gaseous GaMe(PH3), name: methyl(phosphine)gallium by binary-encounter-Bethe (BEB) theory on Hartree-Fock orbitals with an ωB97M-V threshold (remark: not checked against measurements) => Maxwellian-averaged ionization rate coefficient at an electron temperature of 2 eV 9.7e-16 m³/s, Maxwellian-averaged ionization rate coefficient at an electron temperature of 3 eV 5.1e-15 m³/s, Maxwellian-averaged ionization rate coefficient at an electron temperature of 5 eV 2.4e-14 m³/s, Maxwellian-averaged ionization rate coefficient at an electron temperature of 10 eV 1e-13 m³/s
gaseous In(O2CH)2, name: bis(formato)indium by binary-encounter-Bethe (BEB) theory on Hartree-Fock orbitals with an ωB97M-V threshold (remark: not checked against measurements) => Maxwellian-averaged ionization rate coefficient at an electron temperature of 2 eV 2.1e-16 m³/s, Maxwellian-averaged ionization rate coefficient at an electron temperature of 3 eV 1.6e-15 m³/s, Maxwellian-averaged ionization rate coefficient at an electron temperature of 5 eV 1.1e-14 m³/s, Maxwellian-averaged ionization rate coefficient at an electron temperature of 10 eV 6.4e-14 m³/s
gaseous NbCl4(NCO), name: tetrachloro(isocyanato)niobium by binary-encounter-Bethe (BEB) theory on Hartree-Fock orbitals with an ωB97M-V threshold (remark: not checked against measurements; Hartree-Fock's electronic state may differ from DFT's) => Maxwellian-averaged ionization rate coefficient at an electron temperature of 2 eV 2.3e-16 m³/s, Maxwellian-averaged ionization rate coefficient at an electron temperature of 3 eV 2.4e-15 m³/s, Maxwellian-averaged ionization rate coefficient at an electron temperature of 5 eV 2e-14 m³/s, Maxwellian-averaged ionization rate coefficient at an electron temperature of 10 eV 1.2e-13 m³/s
gaseous RhH(PF3), name: hydrido(trifluorophosphine)rhodium by binary-encounter-Bethe (BEB) theory on Hartree-Fock orbitals with an ωB97M-V threshold (remark: not checked against measurements; Hartree-Fock's electronic state may differ from DFT's) => Maxwellian-averaged ionization rate coefficient at an electron temperature of 2 eV 3.8e-16 m³/s, Maxwellian-averaged ionization rate coefficient at an electron temperature of 3 eV 2.5e-15 m³/s, Maxwellian-averaged ionization rate coefficient at an electron temperature of 5 eV 1.5e-14 m³/s, Maxwellian-averaged ionization rate coefficient at an electron temperature of 10 eV 7.2e-14 m³/s
gaseous GeCl2(OMe), name: dichloro(methoxo)germanium by binary-encounter-Bethe (BEB) theory on Hartree-Fock orbitals with an ωB97M-V threshold (remark: not checked against measurements) => Maxwellian-averaged ionization rate coefficient at an electron temperature of 2 eV 2.2e-16 m³/s, Maxwellian-averaged ionization rate coefficient at an electron temperature of 3 eV 2e-15 m³/s, Maxwellian-averaged ionization rate coefficient at an electron temperature of 5 eV 1.5e-14 m³/s, Maxwellian-averaged ionization rate coefficient at an electron temperature of 10 eV 8.4e-14 m³/s
gaseous ZnCl(NEt2), name: chloro(diethylamido)zinc by binary-encounter-Bethe (BEB) theory on Hartree-Fock orbitals with an ωB97M-V threshold (remark: not checked against measurements) => Maxwellian-averaged ionization rate coefficient at an electron temperature of 2 eV 5.5e-16 m³/s, Maxwellian-averaged ionization rate coefficient at an electron temperature of 3 eV 3.8e-15 m³/s, Maxwellian-averaged ionization rate coefficient at an electron temperature of 5 eV 2.3e-14 m³/s, Maxwellian-averaged ionization rate coefficient at an electron temperature of 10 eV 1.2e-13 m³/s
gaseous AlMe2Br, name: bromodimethylaluminium by binary-encounter-Bethe (BEB) theory on Hartree-Fock orbitals with an ωB97M-V threshold (remark: not checked against measurements) => Maxwellian-averaged ionization rate coefficient at an electron temperature of 2 eV 3.2e-16 m³/s, Maxwellian-averaged ionization rate coefficient at an electron temperature of 3 eV 2.8e-15 m³/s, Maxwellian-averaged ionization rate coefficient at an electron temperature of 5 eV 1.9e-14 m³/s, Maxwellian-averaged ionization rate coefficient at an electron temperature of 10 eV 9.6e-14 m³/s
gaseous SiH2(py), name: dihydrido(pyridine)silicon by binary-encounter-Bethe (BEB) theory on Hartree-Fock orbitals with an ωB97M-V threshold (remark: not checked against measurements) => Maxwellian-averaged ionization rate coefficient at an electron temperature of 2 eV 1.7e-15 m³/s, Maxwellian-averaged ionization rate coefficient at an electron temperature of 3 eV 8.1e-15 m³/s, Maxwellian-averaged ionization rate coefficient at an electron temperature of 5 eV 3.5e-14 m³/s, Maxwellian-averaged ionization rate coefficient at an electron temperature of 10 eV 1.4e-13 m³/s
gaseous GaH2Br, name: bromodihydridogallium by binary-encounter-Bethe (BEB) theory on Hartree-Fock orbitals with an ωB97M-V threshold (remark: not checked against measurements) => Maxwellian-averaged ionization rate coefficient at an electron temperature of 2 eV 2.3e-16 m³/s, Maxwellian-averaged ionization rate coefficient at an electron temperature of 3 eV 2e-15 m³/s, Maxwellian-averaged ionization rate coefficient at an electron temperature of 5 eV 1.3e-14 m³/s, Maxwellian-averaged ionization rate coefficient at an electron temperature of 10 eV 6.2e-14 m³/s
gaseous SeH(vinyl), name: hydrido(vinyl)selenium by binary-encounter-Bethe (BEB) theory on Hartree-Fock orbitals with an ωB97M-V threshold (remark: not checked against measurements) => Maxwellian-averaged ionization rate coefficient at an electron temperature of 2 eV 4.5e-16 m³/s, Maxwellian-averaged ionization rate coefficient at an electron temperature of 3 eV 3e-15 m³/s, Maxwellian-averaged ionization rate coefficient at an electron temperature of 5 eV 1.6e-14 m³/s, Maxwellian-averaged ionization rate coefficient at an electron temperature of 10 eV 7.4e-14 m³/s
gaseous InMe(nPr), name: methyl(propyl)indium by binary-encounter-Bethe (BEB) theory on Hartree-Fock orbitals with an ωB97M-V threshold (remark: not checked against measurements) => Maxwellian-averaged ionization rate coefficient at an electron temperature of 2 eV 1e-15 m³/s, Maxwellian-averaged ionization rate coefficient at an electron temperature of 3 eV 5.4e-15 m³/s, Maxwellian-averaged ionization rate coefficient at an electron temperature of 5 eV 2.6e-14 m³/s, Maxwellian-averaged ionization rate coefficient at an electron temperature of 10 eV 1.2e-13 m³/s
gaseous BaH, name: barium monohydride by binary-encounter-Bethe (BEB) theory on Hartree-Fock orbitals with an ωB97M-V threshold (remark: not checked against measurements; too low, as an outer core shell is left out) => Maxwellian-averaged ionization rate coefficient at an electron temperature of 2 eV 8.4e-15 m³/s, Maxwellian-averaged ionization rate coefficient at an electron temperature of 3 eV 2.4e-14 m³/s, Maxwellian-averaged ionization rate coefficient at an electron temperature of 5 eV 6.3e-14 m³/s, Maxwellian-averaged ionization rate coefficient at an electron temperature of 10 eV 1.4e-13 m³/s
gaseous InI2, name: indium diiodide by binary-encounter-Bethe (BEB) theory on Hartree-Fock orbitals with an ωB97M-V threshold (remark: not checked against measurements) => Maxwellian-averaged ionization rate coefficient at an electron temperature of 2 eV 9e-16 m³/s, Maxwellian-averaged ionization rate coefficient at an electron temperature of 3 eV 6.1e-15 m³/s, Maxwellian-averaged ionization rate coefficient at an electron temperature of 5 eV 3.2e-14 m³/s, Maxwellian-averaged ionization rate coefficient at an electron temperature of 10 eV 1.3e-13 m³/s
gaseous GeBr2I, name: dibromoiodogermyl radical by binary-encounter-Bethe (BEB) theory on Hartree-Fock orbitals with an ωB97M-V threshold (remark: not checked against measurements) => Maxwellian-averaged ionization rate coefficient at an electron temperature of 2 eV 5.9e-16 m³/s, Maxwellian-averaged ionization rate coefficient at an electron temperature of 3 eV 4.7e-15 m³/s, Maxwellian-averaged ionization rate coefficient at an electron temperature of 5 eV 2.8e-14 m³/s, Maxwellian-averaged ionization rate coefficient at an electron temperature of 10 eV 1.3e-13 m³/s
gaseous GaCpCl2, name: dichloro(cyclopentadienyl)gallium by binary-encounter-Bethe (BEB) theory on Hartree-Fock orbitals with an ωB97M-V threshold (remark: not checked against measurements) => Maxwellian-averaged ionization rate coefficient at an electron temperature of 2 eV 4.9e-16 m³/s, Maxwellian-averaged ionization rate coefficient at an electron temperature of 3 eV 3.9e-15 m³/s, Maxwellian-averaged ionization rate coefficient at an electron temperature of 5 eV 2.5e-14 m³/s, Maxwellian-averaged ionization rate coefficient at an electron temperature of 10 eV 1.3e-13 m³/s
gaseous GaMe2(NH3), name: amminedimethylgallium by binary-encounter-Bethe (BEB) theory on Hartree-Fock orbitals with an ωB97M-V threshold (remark: not checked against measurements) => Maxwellian-averaged ionization rate coefficient at an electron temperature of 2 eV 1.4e-15 m³/s, Maxwellian-averaged ionization rate coefficient at an electron temperature of 3 eV 6.2e-15 m³/s, Maxwellian-averaged ionization rate coefficient at an electron temperature of 5 eV 2.6e-14 m³/s, Maxwellian-averaged ionization rate coefficient at an electron temperature of 10 eV 1e-13 m³/s